{"compound": "amorphous HfO2 with 6.7 OH per nm²", "system": "band of the Mo-O stretch of O bonded to Mo (one mode per cell) at the reacting site after the step O-H* + MoO2Cl2 → O-MoO2Cl* + HCl, 1.2 nm² cell", "method": "PBEsol", "remark": "not checked against measurements; one small patch, and a learned potential made the glass; the product may have lower forms", "infrared band strength per cell for out-of-plane polarisation [km/mol]": 87}
{"compound": "β-Si3N4(0001) with OH and NH coverages of 6.0 and 6.0 nm⁻²", "system": "etch step (*N)2(*NH)Si(OH) + HF(g) + H2O(g) → (*N)(*NH)SiF(OH) + *NH + H2O(g) (HF breaking the Si-N back bond (to *N), with H2O as the proton's relay), in-plane cell area of 1.50 nm²", "method": "r2SCAN+rVV10", "remark": "not checked against measurements; a better way to the gas may need less; the surface is metastable, as it has a lower form", "desorption energy of the gas-phase product [eV]": 0.55}
{"compound": "2×1-reconstructed Si(100) surface with each dimer atom capped by a single hydrogen atom", "system": "reaction Si-H* + TaF5 → Si-TaF4* + HF (ligand exchange on a hydrogen-ended surface), simulation cell of area 1.18 nm²", "method": "r2SCAN+rVV10", "equilibrium length of the product's newly created Ta-Si bond [Å]": 2.59}
{"compound": "Ta2C", "space_group": "P-3m1", "system": "Sc on Ta's site", "method": "optB86b-vdW on r2SCAN geometries", "remark": "not checked against measurements", "Sc impurity formation energy, referenced to bulk Sc and bulk Ta [eV]": 0.46}
{"compound": "amorphous mixed oxide of indium, gallium and zinc in the atomic proportions 2:3:1", "system": "Ga atom (bonded to 5 O at 1.88 to 2.01 Å), quenched sample no. 8, free of defects", "method": "r2SCAN with semicore states", "remark": "such values missed their lab check; a learned potential made the glass; the sign means little, as η is near 1", "⁷¹Ga NMR quadrupolar coupling parameter C_Q [MHz]": 10.9}
{"compound": "cubic boron monoarsenide (BAs)", "space_group": "F-43m, cubic", "system": "[11-2] shear on (111) at fixed hydrostatic p = 4 GPa, other σ_ij relaxed, σ and ε taken with respect to the unsheared state at p", "method": "r²SCAN", "ΔV/V_0 at shear strain γ = 1.4% [%]": 0.0, "ΔV/V_0 at shear strain γ = 3.5% [%]": 0.0, "ΔV/V_0 at shear strain γ = 7% [%]": 0.0, "ΔV/V_0 at shear strain γ = 10.5% [%]": 0.0, "ΔV/V_0 at shear strain γ = 14% [%]": 0.0, "ΔV/V_0 at shear strain γ = 17.5% [%]": -0.2}
{"compound": "zinc-blende ZnS", "space_group": "F-43m", "system": "Cr on Zn's site, net spin 3 μB at charge +1 and 4 μB at charge 0", "method": "r²SCAN", "remark": "such values missed their lab check", "emission FWHM at 0 K for electron capture in charge state +1 [eV]": 0.24, "full width at half maximum of the emission band at 0 K for hole capture at charge 0 [eV]": 0.22}
{"compound": "first transition state in the aqueous cleavage of the Si-O bond of Si(OH)2-O in the ring Si(OH)2O(SiH2O)3 (a cluster model of SiO2) by H3PO4 with H3O⁺", "system": "3 further explicit waters, etchant at 1 mol/L, its parts already together, associative path; at this point: Si-O forms and H transfer", "method": "ωB97M-V/SMD//B3LYP-D4", "WBI of the Si–O bond to the leaving group": 0.70, "IAO atomic charge at the Si centre [e]": 1.89, "net atomic charge of the leaving O from IAO population analysis [e]": -1.01, "Wiberg bond index (WBI) for the incipient Si–O bond": 0.28}
{"compound": "amorphous mixed oxide of indium, gallium and zinc in the atomic proportions 1:1:4", "system": "O atom (bonded to 1 Ga and 2 Zn; 3.42 Å from the defect) at an O vacancy (charge +2; the missing O was bonded to 1 In, 1 Ga and 2 Zn; nearest metals Zn at 2.1 Å, Zn at 2.3 Å, Ga at 2.3 Å, In at 2.6 Å and Ga at 2.9 Å)", "method": "r²SCAN", "remark": "such values missed their lab check; a learned potential made the glass", "nuclear quadrupole coupling constant C_Q of ¹⁷O [MHz]": 4.71, "EFG tensor asymmetry": 0.38}
{"compound": "the 180° domain wall on (010) in polar orthorhombic (Pca21) Zr0.875Ti0.125O2", "system": "with the tetragonal pattern reversed and the polar layers in register, which is locally Pbca, one random arrangement of 168 sites", "method": "r2SCAN+rVV10", "remark": "not checked against measurements", "σ_DW [mJ/m²]": -2, "average planar-wall motion barrier for one lattice step, O crossing the cation plane [mJ/m²]": 173}
{"compound": "tetragonal BaTiO3", "space_group": "P4mm", "system": "vanadium (V, which isn't a vacancy) on Ba's site", "method": "r2SCAN with HSE06 band edges", "remark": "the perfect host is probably unstable at 0 K; such peaks were too low in GaN; this method missed its lab check on levels", "PL peak position for radiative hole capture by the +1 charge state [eV]": 0.89}
{"compound": "amorphous mixed oxide of indium, gallium and zinc in the atomic proportions 2:1:2", "system": "Ga atom (bonded to 4 O at 1.80 to 1.89 Å) (the 2nd highest in coupling of 3 such), quenched sample no. 6, free of defects", "method": "LAK on r2SCAN geometries", "remark": "such values missed their lab check; a learned potential made the glass; the sign means little, as η is near 1", "⁷¹Ga NMR quadrupolar coupling parameter C_Q [MHz]": 15.5}
{"compound": "cubic wolfram (W)", "space_group": "Im-3m, cubic", "system": "Y_W at the 71° mixed 1/2⟨111⟩ dislocation, 1/2⟨111⟩(110) slip system, dislocation line along ⟨111⟩, one defect every 8.2 Å along the dislocation", "method": "PBEsol", "remark": "the same calculation in r2SCAN missed its lab check", "E_b to the dislocation, positive if attractive [eV]": 1.64}
{"compound": "amorphous mixed oxide of indium, gallium and zinc in the atomic proportions 2:1:1", "system": "In atom (bonded to 6 O at 2.10 to 2.23 Å), quenched sample no. 8, free of defects", "method": "LAK on r2SCAN geometries", "remark": "such values missed their lab check, which had only other elements; a learned potential made the glass", "¹¹⁵In nuclear quadrupole coupling constant (C_Q) [MHz]": -90}
{"compound": "cubic calcium difluoride (CaF2)", "space_group": "Fm-3m, cubic", "system": "oxygen substitutional on fluorine (OF), spin-polarized, total moment 0 μB at charge state +1 and 1 μB at charge state 0", "method": "DD-r2SCAN", "remark": "a lower electronic state was found; such values missed their lab check", "classical (Franck-Condon) emission energy for radiative electron capture at charge +1 [eV]": 2.33, "E_abs for hole photoemission to the valence band from q = +1 (vertical) [eV]": 10.44}
{"compound": "amorphous mixed oxide of indium, gallium and zinc in the atomic proportions 1:2:1", "system": "O atom (neighbours Ga at 1.95 Å (which has 4 O), Zn at 2.07 Å (3 O), Zn at 2.09 Å (5 O), In at 2.11 Å (4 O); 2.42 Å from the defect) at an O vacancy (charge 0; the missing O was bonded to 1 In, 1 Ga and 1 Zn; nearest metals Ga at 1.6 Å, Zn at 1.8 Å, In at 2.5 Å, Zn at 3.2 Å and Ga at 3.3 Å), broadening = 1 eV, energy calibrated to expt. ZnO peak", "method": "r2SCAN with a full core hole", "remark": "not checked against measurements; a learned potential made the glass", "O K-edge XAS peak cross-section (1st of 3 peaks) [Mb]": 0.39, "O K-edge absorption cross section at the 2nd of 3 peaks [Mb]": 1.41, "maximum cross-section of the 3rd of 3 peaks in the O K-edge absorption spectrum [Mb]": 0.54}